We ran B2GP-PLYP-D3(BJ)//ωB97X-D3(BJ) on gaseous GaBr (name: gallium monobromide) and found that its vertical ionization energy is 9.57 eV. When a Ga atom (bonded to 4 O at 1.81 to 1.92 Å) (the higher in coupling of 2 such) in a-InGaZnO (In:Ga:Zn = 1:3:2) (defect-free, quenched sample 5) is calculated with HSE06 on r²SCAN geometries (remark: such values missed their lab check; a learned potential made the glass), the quadrupole coupling C_Q of ⁷¹Ga is 20.4 MHz. We ran rev-vdW-DF2 on CH2CHCHC(ads) → CHCHCHC(ads) + H(ads) on TiN(100) with mixed N/Ti termination (remark: not checked against measurements) and found that its reaction energy (each species adsorbed separately) is 1.02 eV. We ran CCSD(T)//ωB97X-D3(BJ) on the gas-phase dissociative ionization e⁻ + AlH(OEt) → AlH + OEt⁺ (rearranged) + 2 e⁻ (remark: not checked against measurements) and found that its thermochemical threshold energy at 0 K is 9.75 eV. We ran transition-state theory on rev-vdW-DF2//r²SCAN+rVV10 on the reaction N-H* + HfI4 → N-HfI3* + HI at a full inhibitor layer of acetylacetone (enol) (bound by Hacac + NH2* → C5H7O2* + NH3; 3.4 per nm²), less one molecule per cell, on NH2/NH-terminated amorphous Si3N4 (4.3 NH2/nm², 4.3 NH/nm²) (1.16 nm² cell, gas at 10 Pa) (remark: not checked against measurements; from a constrained structure, not a true saddle; its edge-sharing tetrahedra may be unusually reactive; one patch of a glass that a learned potential made; the slab has a lower form; with estimated vibrations) and found that its log10 of the net rate per site in s⁻¹, ignoring competing reactions (150 °C) is -25.1, its log10 of the net rate per site in s⁻¹, ignoring competing reactions (250 °C) is -19.0 and its log10 of the net rate per site in s⁻¹, ignoring competing reactions (350 °C) is -16.4. When Si3Ge (P-4m2) with Ga on 2.08% of the Si sites (7.5×10²⁰ cm⁻³) (ordered alloy, periodic array of neutral dopants, site beside 2 Si and 2 Ge, at the undoped r2SCAN lattice, site symmetry mm2, no spin-orbit coupling) is calculated with TASK on r²SCAN geometries (remark: the same calculation in HSE06 missed its lab check; another form is close in energy, and other methods may prefer it), the computed change in the band gap on doping (between the host-like band edges) is -0.055 eV. We ran PBE0-D3(BJ) on gaseous Ru(dmae)3 (dmae: 2-dimethylaminoethoxo) and found that its shortest Ru-O distance (centre to ligand) is 1.964 Å, its longest Ru-O distance (centre to ligand) is 2.019 Å, its shortest Ru-N distance (centre to ligand) is 2.189 Å, its longest Ru-N distance (centre to ligand) is 2.288 Å, its intrinsic atomic orbital charge on the central Ru is 1.06 e and its Bader charge on the central Ru is 1.44 e. We ran PBEsol on anatase TiO2 with 1 La for Ti and 1 V for Ti in 8 formula units (lowest arrangement found, stress-free) (remark: the same calculation in r2SCAN+rVV10 missed its lab check; the rutile cell is partly reconstructed; these methods wrongly put other TiO2 phases below rutile) and found that its energy relative to the rutile phase is -68.8 meV per formula unit. We ran ωB97M-V//ωB97X-D3(BJ) on the gas-phase dissociation Ga(SiMe3)Cl2 → GaCl2 + SiMe3 (remark: not checked against measurements) and found that its bond dissociation energy at 0 K is 3.19 eV. When the reaction Zr(Cp)* → Zr* + (Cp)* on Si-terminated ZrSi2(021) (axes c < a < b) is calculated with RPBE//rev-vdW-DF2 (remark: the saddle has no imaginary mode on a rigid slab; the surface itself rearranges; DFT didn't follow the whole path), the activation barrier from the adsorbed reactant is 3.29 eV. We ran RPBE//r²SCAN+rVV10 on the reaction 1/2 S2(g) → S(surface) on S/Ir(111) with 5.2 S atoms nm⁻² adsorbed on the originally clean surface (0.76 nm² cell) (remark: r2SCAN+rVV10 missed its lab check) and found that its mean reaction energy (from zero up to this coverage) is -2.44 eV and its mean reaction energy (from 3.9 per nm² up to this coverage) is -2.32 eV. We ran ωB97X-D3(BJ) on the gas-phase ligand exchange Ni(CH2CHCH2)Cp + SiH2Cl2 → NiCpCl + SiH2ClCH2CHCH2 and found that its reaction entropy at 298 K and 1 bar is 34.6 J/(mol K) and its zero-point contribution to the reaction enthalpy is -2.8 kJ/mol.